First-principles data

r2SCAN meta-GGA predicts that a Ga atom (bonded to 5 O; 3.30 Å from the defect) at interstitial H (charge -1; as a hydroxyl; nearest metals Zn at 2.5 Å, Ga at 2.6 Å, In at 2.8 Å, In at 2.9 Å and In at 3.0 Å) in In-Ga-Zn oxide (amorphous, 2:3:1 metal atomic ratio) (remark: such values missed their lab check; a learned potential made the glass; metals trap two of the electrons, and in HSE06 such forms are almost never as stable as charge +1; includes a lasting rearrangement of the glass) has a ⁷¹Ga quadrupole coupling constant (C_Q) of 17.2 MHz and a quadrupole asymmetry parameter η of 0.39. rev-vdW-DF2//r2SCAN+rVV10 gives HfCl₄ on clean amorphous HfO₂ (coverage 0.84 × 10¹⁴ cm⁻², molecular state) (remark: not checked against measurements; partly dissociated, with a bond stretched by over 18%; one small patch, and a learned potential made the glass; at best metastable, as a reacted form is lower in r2SCAN+rVV10) an adsorption energy (negative if bound) of -3.18 eV. r2SCAN-D4//ωB97X-D3(BJ) predicts that the gas-phase dissociative ionization e⁻ + Si(nPr)Cl2 → SiCl2⁺ + nPr + 2 e⁻ (remark: not checked against measurements) has a minimum energy thermochemically required for the reaction at 0 K of 11.32 eV. transition-state theory on HSE06-D3(BJ)//r2SCAN+rVV10 predicts that the reaction [C4H9S]* + Ru(tmm)(CO)3 → [C4H9S]Ru(tmm)(CO)2* + CO (Ru(tmm)(CO)3 = tricarbonyl(trimethylenemethane)ruthenium) at a full inhibitor layer of butanethiol (bound by BuSH + OH* → C4H9S* + H2O; 2.7 per nm²), less one molecule per cell, on amorphous TiO₂ surface with an OH density of 4.1 nm⁻² (1.46 nm² slab cell, gas phase at 10 Pa) (remark: not checked against measurements; from a constrained structure, not a true saddle; one patch of a glass that a learned potential made; with estimated vibrations) has an Arrhenius activation energy at 250 °C, relative to the adsorbed state of 0.98 eV, a log10[k(250 °C)/s⁻¹] for the adsorbed precursor state reacting of 3.7, a log10(k_rev/s⁻¹) at 250 °C of 8.8 and a lg of the reactive collision probability at the surface at 250 °C of -8.3.